CsIF (I4/mmm) | PBEsol | frequency of the lowest Γ-point optical mode (negative values denote imaginary frequencies) 31.81 cm-1 | mean high-frequency relative permittivity 3.241 | zero-frequency electronic refractive index (directional average) 1.800
K2PbBr6 (I4/m) | PET-OMat-S+D3(BJ) (machine-learned potential) | frequency of the lowest Γ-point optical mode (negative values denote imaginary frequencies) 17.28 cm-1
Mn<sub>4</sub>Co<sub>2</sub>SiGe (No. 115) | PET-OMat-S (machine-learned potential) | frequency of the lowest Γ-point optical mode (negative values denote imaginary frequencies) 148.8 cm-1
NiAu2Sn4 (C2/m) | MACE-MPA-0 (machine-learned potential) | frequency of the lowest Γ-point optical mode (negative values denote imaginary frequencies) 38.06 cm-1
ZrMoSi4C6 (Pmm2) | MACE-MPA-0 (machine-learned potential) | frequency of the lowest Γ-point optical mode (negative values denote imaginary frequencies) 31.93 cm-1
ReNi<sub>2</sub>Pd<sub>2</sub>Cu<sub>3</sub> (No. 99) | PET-OMat-S (machine-learned potential) | frequency of the lowest Γ-point optical mode (negative values denote imaginary frequencies) 104.9 cm-1
CaTlO<sub>3</sub> (No. 221) | optB88-vdW | frequency of the lowest Γ-point optical mode (negative values denote imaginary frequencies) -188.6 cm-1
Pt<sub>3</sub>Ag<sub>5</sub> (No. 166) | EAM (force field) | frequency of the lowest Γ-point optical mode (negative values denote imaginary frequencies) 67.75 cm-1